Formula & Symmetry & System & Method & Remark & Result \\
\hline
diamond cubic Si & - & nearest-neighbor $\mathrm{Bi_{Si}}$–$\mathrm{V_{Si}}$ pair, Q = 0, S = 1/2, point group ~Cs & DFT-HSE06 & the ground state is unsure; may be spin-contaminated & combined contribution of all bismuth atoms to the net spin magnetisation 0.01 electrons; combined contribution of all silicon atoms to the net spin magnetisation 0.99 electrons \\
rutile SnO$_2$ & P4$_2$/mnm, no. 136 & $\mathrm{Bi_{Sn}}$, charge 0, spin 1/2, about D2h symmetry & DFT-HSE06 & - & combined contribution of all bismuth atoms to the net spin magnetisation 0.22 electrons; combined contribution of all oxygen atoms to the net spin magnetisation 0.74 electrons; combined contribution of all tin atoms to the net spin magnetisation 0.04 electrons \\
diamond-cubic Ge & Fd-3m & Bi on Ge's site next to a vacancy of Ge, at the measured lattice, charge -2, spin 1/2, about Cs symmetry & PBEsol on HSE06 geometries & probably depends on the cell's size; sensitive to the k-mesh & combined contribution of all bismuth atoms to the net spin magnetisation 0.01 electrons; combined contribution of all germanium atoms to the net spin magnetisation 0.99 electrons \\